We ran r²SCAN on Cs$_2$V$_2$O$_6$·H$_2$O in Pbcm and found that its a-axis hole mass m$_h$,a is 6.2 m₀ and its hole effective mass along [001] is 36 m₀.
We ran r2SCAN+rVV10 on Ba$_2$CaAl$_2$P$_4$ in C2/m and found that its m$_h$* (7° from c) is 0.48 m₀, its effective hole mass parallel to b is 1.0 m₀ and its effective hole mass along a direction tilted 7° from the normal to the b–c plane is 2.0 m₀.
We ran r2SCAN+rVV10 on Cs$_3$SrSn$_2$Br$_9$ in P$\bar{3}$m1 and found that its m$_h$* (ab plane) is 0.47 m₀ and its hole effective mass along [001] is 0.42 m₀.
When Fr$_2$SeBr$_4$ in I4/mmm is calculated with r2SCAN+rVV10, the m$_h$* (ab plane) is 10 m₀.
We ran r2SCAN+rVV10 on Cs6H5F in C2/m and found that its valence-band hole effective mass at an angle of 3° to the reciprocal axis c* is 1.0 m₀, its valence-band hole effective mass at an angle of 3° to a is 1.1 m₀ and its effective hole mass parallel to b is 1.9 m₀.
When BaVO$_3$(IO$_3$) in P1 is calculated with r²SCAN, the valence-band hole effective mass at an angle of 7° to a is 2.0 m₀ and the hole effective mass m$_h$* at 8° from the b* axis is 5.6 m₀.
We ran r2SCAN+rVV10 on C$_{15}$H$_{15}$N$_3$S in P$\bar{1}$ and found that its hole effective mass at 32° from [11$\bar{1}$] is 6.8 m₀, its hole effective mass at 11° from [101] is 7.4 m₀ and its hole effective mass m$_h$* at 18° from the b* axis is 40 m₀.
We ran r2SCAN+rVV10 on Cs$_6$Po$_2$Se in Immm and found that its effective hole mass parallel to b is 2.8 m₀, its a-axis hole mass m$_h$,a is 4.8 m₀ and its hole effective mass along [001] is 5.9 m₀.
When Ca(AsF$_3$)(AsF$_6$)$_2$ in P2$_1$2$_1$2$_1$ is calculated with r²SCAN, the a-axis hole mass m$_h$,a is 31 m₀ and the hole effective mass along [001] is 50 m₀.
When AuGeP in C2 is calculated with r²SCAN, the m$_h$* (16° from c) is 0.12 m₀, the effective hole mass parallel to b is 0.39 m₀ and the effective hole mass along a direction tilted 16° from the normal to the b–c plane is 1.4 m₀.
We ran r2SCAN+rVV10 on Ba$_2$Cd$_2$As$_3$ in C2/m and found that its effective hole mass parallel to b is 0.19 m₀, its valence-band hole effective mass at an angle of 4° to the reciprocal axis c* is 0.58 m₀ and its valence-band hole effective mass at an angle of 4° to a is 6.4 m₀.
When C$_8$H$_{24}$N$_7$Ta in C2/m is calculated with r2SCAN+rVV10, the a-axis hole mass m$_h$,a is 8.0 m₀, the effective hole mass parallel to b is 16 m₀ and the hole effective mass perpendicular to the ab plane is 20 m₀.
When Cu$_8$Fe$_2$O$_5$(PO$_4$)$_4$ in C2 is calculated with r2SCAN+U, the effective hole mass parallel to b is 11 m₀.
We ran r2SCAN+U on Y$_3$Fe$_4$GaO$_{12}$ in I$\bar{4}$2d and found that its m$_h$* (ab plane) is 4.2 m₀ and its hole effective mass along [001] is 3.9 m₀.
When Ra$_4$CaCu$_2$O$_6$(CO$_3$) in Amm2 is calculated with r²SCAN (remark: Its Cu is formally divalent, but has no moment here. Opposed spins weren't tried, and may lie lower and have a far wider gap, so this state and its values may be false), the effective hole mass parallel to b is 3.0 m₀, the hole effective mass along [001] is 3.0 m₀ and the a-axis hole mass m$_h$,a is 11 m₀.
When FrK$_4$I$_5$ in Immm is calculated with r2SCAN+rVV10, the effective hole mass parallel to b is 0.89 m₀, the a-axis hole mass m$_h$,a is 4.4 m₀ and the hole effective mass along [001] is 5.6 m₀.
We ran r2SCAN+rVV10 on Tl$_3$NdDy$_2$Te$_6$ in C2/m and found that its hole effective mass perpendicular to the ab plane is 0.17 m₀, its effective hole mass parallel to b is 0.26 m₀ and its a-axis hole mass m$_h$,a is 0.26 m₀.
When CuScSnS3 in Pnma is calculated with r²SCAN, the effective hole mass parallel to b is 1.1 m₀, the hole effective mass along [001] is 2.3 m₀ and the a-axis hole mass m$_h$,a is 2.6 m₀.
When rhombohedral gadolinium americium zirconium oxide (Gd3AmZr4O14) in R-3m is calculated with r²SCAN, the m$_h$* (ab plane) is 44 m₀ and the hole effective mass along [001] is 11 m₀.
When CsPdHCl$_6$ in P$\bar{1}$ is calculated with r2SCAN+rVV10, the hole effective mass m$_h$* at 18° from the b* axis is 3.0 m₀ and the m$_h$* (17° from c) is 7.0 m₀.
We ran r²SCAN on SrCrNpO$_6$ in P$\bar{3}$1c and found that its m$_h$* (ab plane) is 2.6 m₀ and its hole effective mass along [001] is 3.4 m₀.
When Gd(SH)$_3$ in P6$_3$/m is calculated with r²SCAN, the m$_h$* (ab plane) is 1.2 m₀ and the hole effective mass along [001] is 0.44 m₀.
When Cs$_2$KCu$_3$P$_2$ in R$\bar{3}$m is calculated with r2SCAN+rVV10, the m$_h$* (ab plane) is 1.6 m₀ and the hole effective mass along [001] is 1.2 m₀.
When Cs$_2$NbNiS$_4$ in Fddd is calculated with r2SCAN+rVV10, the a-axis hole mass m$_h$,a is 12 m₀ and the hole effective mass along [001] is 34 m₀.